Calculated properties

[r2SCAN meta-GGA] Tl3MnO6 (space group R-3): crystallographic density Dx = 9.32 g/cm^3, decomposition energy ΔEd (compound minus competing phases) = 67 meV per atom, atomization energy per atom = 3.74 eV atom⁻¹, electronic DOS g(EF) = 0.18 per eV per atom
[r2SCAN meta-GGA] B2 ScAl (space group Pm3̄m, no. 221): crystallographic density Dx = 3.12 g/cm^3, decomposition energy ΔEd (compound minus competing phases) = 6 meV per atom, atomization energy per atom = 4.28 eV atom⁻¹, electronic DOS g(EF) = 0.36 per eV per atom
[r2SCAN meta-GGA] Tl₂Te₃O₇ (space group P1̄, no. 2): crystallographic density Dx = 6.77 g/cm^3, decomposition energy ΔEd (compound minus competing phases) = -1 meV per atom, atomization energy per atom = 3.61 eV atom⁻¹
[r2SCAN meta-GGA] ZrRh₂Au (space group P4/mmm, no. 123): crystallographic density Dx = 12.83 g/cm^3, decomposition energy ΔEd (compound minus competing phases) = -36 meV per atom, atomization energy per atom = 5.72 eV atom⁻¹, electronic DOS g(EF) = 0.72 per eV per atom
[r2SCAN+rVV10] Y₂In₂Se₅ (space group P3̄m1, no. 164): crystallographic density Dx = 5.49 g/cm^3, decomposition energy ΔEd (compound minus competing phases) = 128 meV per atom, atomization energy per atom = 4.44 eV atom⁻¹, electronic DOS g(EF) = 0.24 per eV per atom
[r2SCAN meta-GGA] Mg₂In₆Sn (space group P1̄, no. 2): crystallographic density Dx = 6.26 g/cm^3, atomization energy per atom = 2.39 eV atom⁻¹, electronic DOS g(EF) = 0.40 per eV per atom
[r2SCAN+rVV10] LiCu₂O₂ (space group Pnma, no. 62): crystallographic density Dx = 5.59 g/cm^3, decomposition energy ΔEd (compound minus competing phases) = -25 meV per atom, atomization energy per atom = 4.24 eV atom⁻¹
[r2SCAN meta-GGA] Ga₄As₃P (space group P4̄3m, no. 215): crystallographic density Dx = 5.03 g/cm^3, decomposition energy ΔEd (compound minus competing phases) = 6 meV per atom
[r2SCAN meta-GGA] TaRhGa (space group Pnma, no. 62): crystallographic density Dx = 12.42 g/cm^3, decomposition energy ΔEd (compound minus competing phases) = 188 meV per atom, atomization energy per atom = 5.79 eV atom⁻¹, electronic DOS g(EF) = 0.76 per eV per atom
[r2SCAN meta-GGA] Co₂TiGa (space group Fm3̄m, no. 225): crystallographic density Dx = 7.94 g/cm^3, decomposition energy ΔEd (compound minus competing phases) = -77 meV per atom, atomization energy per atom = 4.75 eV atom⁻¹, electronic DOS g(EF) = 0.26 per eV per atom
[vdW-DF-cx] GeSb₄Se₇ (space group P3̄m1, no. 164): crystallographic density Dx = 5.99 g/cm^3, decomposition energy ΔEd (compound minus competing phases) = -3 meV per atom, electronic DOS g(EF) = 0.00 per eV per atom
[r2SCAN meta-GGA] Gd₂Os₃Al (space group P6₃/mmc, no. 194): crystallographic density Dx = 13.81 g/cm^3, decomposition energy ΔEd (compound minus competing phases) = 5 meV per atom, atomization energy per atom = 6.33 eV atom⁻¹, electronic DOS g(EF) = 0.59 per eV per atom
[r2SCAN+rVV10] B₄C (space group Cm, no. 8): crystallographic density Dx = 2.55 g/cm^3, decomposition energy ΔEd (compound minus competing phases) = -45 meV per atom, atomization energy per atom = 6.71 eV atom⁻¹; vs observed: B4C (R-3m): density = 2.51 g/cm³ (ceramic, sintered); B4C (rhombohedral, R-3m): cohesive energy = 6.36 eV per atom (atomization energy from thermochemical data at 298 K)
[r2SCAN meta-GGA] Au₈SnS₆ (space group Pna2₁, no. 33): crystallographic density Dx = 8.45 g/cm^3, decomposition energy ΔEd (compound minus competing phases) = 98 meV per atom, atomization energy per atom = 3.31 eV atom⁻¹
[r2SCAN meta-GGA] Fe₃NiAs₄ (space group Pm, no. 6): crystallographic density Dx = 7.77 g/cm^3, decomposition energy ΔEd (compound minus competing phases) = 32 meV per atom, atomization energy per atom = 3.90 eV atom⁻¹, electronic DOS g(EF) = 0.23 per eV per atom
[r2SCAN+rVV10] AuAsO₄ (space group C2/c, no. 15): crystallographic density Dx = 6.40 g/cm^3, decomposition energy ΔEd (compound minus competing phases) = -17 meV per atom, atomization energy per atom = 3.83 eV atom⁻¹
[r2SCAN+rVV10] Cu₂HgSiTe₂Se₂ (space group Fmm2, no. 42): crystallographic density Dx = 6.41 g/cm^3, decomposition energy ΔEd (compound minus competing phases) = 36 meV per atom, atomization energy per atom = 3.23 eV atom⁻¹
[r2SCAN meta-GGA] SrMg₂Pd (space group Cmcm, no. 63): crystallographic density Dx = 3.98 g/cm^3, decomposition energy ΔEd (compound minus competing phases) = -16 meV per atom, atomization energy per atom = 2.78 eV atom⁻¹, electronic DOS g(EF) = 0.60 per eV per atom
[r2SCAN meta-GGA] Zr₂Ni₂In (space group P4/mbm, no. 127): crystallographic density Dx = 8.04 g/cm^3, decomposition energy ΔEd (compound minus competing phases) = -65 meV per atom, atomization energy per atom = 5.15 eV atom⁻¹, electronic DOS g(EF) = 0.56 per eV per atom
[r2SCAN+rVV10] HfCuGa (space group P6₃/mmc, no. 194): crystallographic density Dx = 10.93 g/cm^3, decomposition energy ΔEd (compound minus competing phases) = 42 meV per atom, atomization energy per atom = 5.05 eV atom⁻¹, electronic DOS g(EF) = 0.63 per eV per atom
[r2SCAN meta-GGA] SrGeSe₂ (space group P2₁/c, no. 14): crystallographic density Dx = 4.59 g/cm^3, decomposition energy ΔEd (compound minus competing phases) = 84 meV per atom, atomization energy per atom = 3.92 eV atom⁻¹
[r2SCAN meta-GGA] Rb2BaNb2O7 (space group C2/m): crystallographic density Dx = 5.41 g/cm^3, decomposition energy ΔEd (compound minus competing phases) = -31 meV per atom, atomization energy per atom = 5.86 eV atom⁻¹
[r2SCAN meta-GGA] SrAl₂Ge₂ (space group P3̄m1, no. 164): crystallographic density Dx = 4.12 g/cm^3, decomposition energy ΔEd (compound minus competing phases) = -121 meV per atom, atomization energy per atom = 3.84 eV atom⁻¹, electronic DOS g(EF) = 0.05 per eV per atom
[r2SCAN meta-GGA] DyNiZn (space group P6̄2m, no. 189): crystallographic density Dx = 9.14 g/cm^3, decomposition energy ΔEd (compound minus competing phases) = 1 meV per atom, electronic DOS g(EF) = 0.70 per eV per atom
[r2SCAN+U] MnNbCl6 (space group R-3): crystallographic density Dx = 3.14 g/cm^3, decomposition energy ΔEd (compound minus competing phases) = 71 meV per atom
[r2SCAN meta-GGA] Ir₃Sn₅ (space group P2₁/c, no. 14): crystallographic density Dx = 11.75 g/cm^3, decomposition energy ΔEd (compound minus competing phases) = 77 meV per atom, atomization energy per atom = 4.92 eV atom⁻¹
[DFT (PBEsol)] HfPdCuIn (space group F4̄3m, no. 216): crystallographic density Dx = 11.63 g/cm^3, decomposition energy ΔEd (compound minus competing phases) = -2 meV per atom, electronic DOS g(EF) = 0.38 per eV per atom
[r2SCAN+U] Ba₂Co(SO₃)₃ (space group P1̄, no. 2): crystallographic density Dx = 4.03 g/cm^3, decomposition energy ΔEd (compound minus competing phases) = 186 meV per atom
[r2SCAN meta-GGA] HfTaC2 (space group R-3m): crystallographic density Dx = 13.57 g/cm^3, decomposition energy ΔEd (compound minus competing phases) = -15 meV per atom, electronic DOS g(EF) = 0.27 per eV per atom; vs observed: Ta0.5Hf0.5C (alloy, rock salt, Fm-3m): density = 13.6 g/cm³ (X-ray diffraction)
[r2SCAN+rVV10] β-MnS: crystallographic density Dx = 3.45 g/cm^3, decomposition energy ΔEd (compound minus competing phases) = -66 meV per atom, atomization energy per atom = 4.37 eV atom⁻¹; vs observed: density = 3.3 g/cm³ (β, cubic, 298 K); MnS (Fm-3m): cohesive energy = 773.7 kJ/mol, or 4.009 eV per atom (enthalpy of atomisation at 298 K)
[DFT (PBEsol)] Ti₂Bi (space group I4/mmm, no. 139): crystallographic density Dx = 8.54 g/cm^3, decomposition energy ΔEd (compound minus competing phases) = 22 meV per atom, electronic DOS g(EF) = 1.20 per eV per atom
[r2SCAN meta-GGA] GaAlN2 (space group P3m1): crystallographic density Dx = 4.75 g/cm^3, decomposition energy ΔEd (compound minus competing phases) = 8 meV per atom, atomization energy per atom = 5.14 eV atom⁻¹